Calculations on neutral antisite Ge on the Al sublattice in Co₂AlGe (Fm-3m) (32-atom supercell, referenced to the pure elements) with BEEF-vdW (remark: doubtful: it includes the strain energy of another functional's geometry) yield a formation energy of 1.4 eV.

With PBEsol, we obtain for Sr₄Zn₄BiAs₃F₄ (I4mm) a mean electron effective mass of 0.21 electron masses.

With r2SCAN, we obtain for a (001)-oriented Ta₂WGe₃Si₃ surface (C2) (13.2 Å thick layer) a surface energy of 1.9 J/m².

Calculations on the (11-20) surface of ULa2O6 (P-3m1) (5.9 Å film) with BLYP yield a surface energy of 0.5 J/m².

With MACE-MPA-0 (machine-learned potential), we obtain for Fe₂Ni₁₂AlGa (I4/mmm) a volume of 11 Å³ per atom.

Calculations on a (100)-oriented Li₂AgAsS₄ surface (I-42m) (8.3 Å thick layer) with r2SCAN yield an electron affinity of 4.8 eV.

With PBEsol, we obtain for a neutral Hf monovacancy (site 1 of 2) in Hf₃ZrCo₄ (R-3m) (supercell size: 32 atoms) a density of states within about 0.4 eV of the Fermi level of 0.875 states/eV per atom, a spin polarisation near the Fermi level of -0.85 %, a net spin moment of the cell of 6.091 μB and a largest spin moment on one atom of 0.682 μB.

With mBEEF, we obtain for a (100)-oriented SrAuGa₂Sn surface (Imm2) (8.7 Å thick layer) (remark: doubtful) a density of states within about 0.2 eV of the Fermi level of 0.504 states/eV per atom.